Calculated properties

a shorted capacitor of tetragonal (P4mm) PbZr0.5Ti0.5O3 (001) between Cu(001) electrodes, 17 cation planes thick, ending in (Zr,Ti)O2, ordered alloy, fcc Cu strained to fit the film, abrupt single-domain model, at the interface that the polarization points toward; r2SCAN+rVV10 (remark: not checked against measurements); areal density of Zr(film)–Cu(electrode) contacts 15.7 per nm²; shortest Zr(film)–Cu(electrode) distance 2.57 angstrom; mean contact distance between the film's zirconium and the electrode's copper atoms 3.21 angstrom; areal density of Ti(film)–Cu(electrode) contacts 12.6 per nm²; shortest Ti(film)–Cu(electrode) distance 2.89 angstrom; mean contact distance between the film's titanium and the electrode's copper atoms 2.93 angstrom